Simulation summary

Q: What does r²SCAN+rVV10 give for monoclinic Rb2ScPuTe4 [P2/m, #10]?
A: The hole eff. mass (2° from a) is 0.31 mₑ, the hole effective mass along the b axis is 1.1 mₑ and the effective mass of holes at 2° to the ab-plane normal is 6.1 mₑ.

Q: What does r2SCAN meta-GGA give for Sr3Mg2In4 [C2/m]?
A: The bulk modulus B_0 is 32 GPa.

Q: What does r2SCAN meta-GGA give for monoclinic BaTeO4 [P2_1/c, #14]?
A: The electron effective mass is 0.61 mₑ.

Task: estimate the r2SCAN meta-GGA result for LaAgIn2 [I4/mmm].
Answer: ΔH_f -0.48 eV/atom